First-principles data

According to DFT-PBEsol, the (111) facet of Co₃Pd (space group Pm3̄m) (4.1-Å-thick slab) has an E_surf of 2.07 J m-2.

According to DFT-HSE06, the (100) surface of BaSr2O3 (space group Immm) (9.2 Å film) has an E_surf of 1.10 J m-2.

According to WC, the (010) surface of V6Mo2Mn (space group C2/m) (8.5 Å film) (remark: doubtful: it includes the strain energy of another functional's geometry) has an E_surf of 3.01 J m-2.

At the DFT (LDA) level, the (112̄0) facet of PbSnO₃ (space group R3̄) (5.5-Å-thick slab) (remark: doubtful: it includes the strain energy of another functional's geometry) shows an E_surf of 0.80 J m-2.